When Eu$_2$NH$_2$ (space group P-3m1) (face: (0 0 1)) is calculated with a learned potential, on slabs that it relaxed and DFT didn't, the mean surface energy γ of the equilibrium morphology (slabs relaxed by ML force field, not by DFT) is 0.56 J/m2, the fractional contribution of the dominant facet family to the Wulff surface area, using MLFF-relaxed rather than DFT-relaxed slabs is 74 %, the flatness of the Wulff polyhedron based on surface slabs relaxed only with a machine-learned force field is 1.32, the elongation of the equilibrium crystal shape from slabs relaxed with a machine-learned potential rather than DFT is 1, the Wulff particle sphericity Ψ (surface slabs relaxed by a machine-learning force field, not DFT) is 0.84 and the {001} contribution to the surface area of the equilibrium crystal shape (ECS), from slabs optimized with an ML potential rather than DFT is 26 %.
When the Sc$_2$O$_2$Se (11-20) surface (space group P-3m1) is calculated with HSE06, with the vacuum from r²SCAN+rVV10, the ionization potential from the HSE06 hybrid functional is 4.57 eV and the electron affinity χ calculated with HSE06 is 2.46 eV.
We ran r2SCAN on Mo$_9$Ge (space group P4/nmm) and found that its net magnetic moment μ is 0.00 Bohr magnetons per atom.
When Zr$_3$Hg$_2$H$_4$ (space group I4/mmm) is calculated with r²SCAN+rVV10, the bulk modulus is 116 GPa, the G-modulus is 36 GPa and the modulus of elasticity in tension is 99 GPa.
We ran r2SCAN on TaWSi$_4$ (space group C2/m) and found that its E$_f$ is -0.35 eV per atom.
We ran HSE06 on CsYZnTe$_3$ (space group Cmcm) and found that its calculated band gap E$_g$ is 2.11 eV.
We ran r2SCAN on NiBe$_4$Al (space group R-3m) and found that its E$_f$ is -0.26 eV per atom.
When Rh$_2$Ge (space group Pnma) is calculated with r2SCAN, the E$_f$ is -0.47 eV per atom.
We ran r2SCAN on NbAsSeS (space group R-3m) (remark: the magnetic order is undecided) and found that its maximum local magnetic moment is 0.46 Bohr magnetons, its saturation magnetization is 0.10 T, its abs(P(E$_F$)) is 68 % and its ferromagnetic stabilization energy relative to the lowest competing magnetic order is 0.0 meV per magnetic atom.
We ran r2SCAN on the (001)-oriented Si slab with 2 fewer Si and an extra 1 B, 2 P and 2 H (arrangement 20474e) and found that its E$_{rel}$ (start = 0) is -0.44 eV.
We ran drift-diffusion with HSE06 capture coefficients and PBE+U band edges corrected to HSE06 on Ca in a 700 nm Ga$_{17}$In$_{19}$N$_{36}$ layer doped at 1 × 10¹⁸ cm⁻³ and found that its V$_{OC}$ is 1.13 V.
We ran r2SCAN on Mo$_5$Ge$_3$ (space group I4/mcm) and found that its E$_f$ is -0.10 eV per atom.